Simulation summary

A surface Ru atom (bonded to O and 9 Ru, and to O of the adsorbate; 1.1 Å below the adsorbate-free surface's top heavy atom) beside adsorbed atomic O on Ru(0001), with a quarter layer of O in hcp hollows (2×2) (coverage 0.99 per nm²) was studied in r2SCAN ΔSCF on r2SCAN+rVV10 geometries (remark: a bond of the surface opens), where its Ru 3d5/2 BE (vs. EF, one-point calibration to experiment) equals 280.31 eV, its ruthenium 3d5/2 core-electron binding energy shift (ΔCEBE) from the same level in the substrate equals 0.32 eV, its initial-state term of ΔEB(Ru 3d5/2) relative to the substrate line equals 0.40 eV and its ΔBE_final(Ru 3d5/2) vs. substrate peak equals -0.08 eV.